Simulation summary

Within GGA-PBEsol, ZnIn3PTe3Se [P1] is found to have an E$_{f}$ of -0.34 eV per atom.

Within GGA-PBEsol, KGaTe$_{2}$ [I-42d] is found to have an E$_{f}$ of -0.63 eV per atom.

Y$_{2}$GeS [R-3m] was studied in HSE, where its calculated energy band gap equals 0.00 eV.

Pb$_{3}$Hg$_{2}$Se$_{5}$ [R3m] was studied in r²SCAN, where its E$_{f}$ equals -0.36 eV per atom.